1. MoSSe [P-6m2], +1.6% biaxial strain in the (0001) plane, other dimensions held: PBE+D3(BJ) softest optical mode frequency at q = 0 (negative if unstable) 29.37 cm^-1
2. MoP [P-6m2], +2.25% shear strain between [1-100] and [11-20]: CHGNet 0.3.0 (machine-learned potential) softest optical mode frequency at q = 0 (negative if unstable) 255.5 cm^-1
3. CaAl2 [I4/mmm], on the lattice of CaCd2: PET-OMat-S (machine-learned potential) (remark: doubtful: it relaxed to a cell whose proportions differ from the given one's by over 8%) softest optical mode frequency at q = 0 (negative if unstable) 108.1 cm^-1
4. In2SbAs [P4mm]: PBE+D3(BJ) softest optical mode frequency at q = 0 (negative if unstable) 44.31 cm^-1
5. Si [C2/m], -0.8% biaxial strain in the (001) plane: modified Tersoff (force field) softest optical mode frequency at q = 0 (negative if unstable) 88.73 cm^-1
6. BiVC2 [R3m]: LDA softest optical mode frequency at q = 0 (negative if unstable) 84.66 cm^-1
7. BiSbS3, two-dimensional crystal: MACE-MPA-0 (machine-learned potential) softest optical mode frequency at q = 0 (negative if unstable) 43.63 cm^-1
8. TiVGe2Si2 [F222]: PET-MAD-S 1.6 (machine-learned potential) softest optical mode frequency at q = 0 (negative if unstable) 131.4 cm^-1
9. Ni4SiHf3 [Pm]: PET-OMat-S (machine-learned potential) softest optical mode frequency at q = 0 (negative if unstable) 60.13 cm^-1
10. SnGe3 [P3m1], +1.5% shear strain between [1-100] and [11-20]: PET-MAD-S 1.6 (machine-learned potential) softest optical mode frequency at q = 0 (negative if unstable) 39.32 cm^-1
11. L10 TiGa [P4/mmm], +1.2% uniaxial strain along [001]: MACE-MPA-0 (machine-learned potential) softest optical mode frequency at q = 0 (negative if unstable) 157.9 cm^-1
12. trisodium orthovanadate [I-42m], +2.4% biaxial strain in the (001) plane, other dimensions held: PBE softest optical mode frequency at q = 0 (negative if unstable) 141.6 cm^-1, ε_∞ (isotropic average) 2.610, orientationally averaged refractive index in the long-wavelength limit 1.615, optical birefringence (extraordinary minus ordinary) -0.005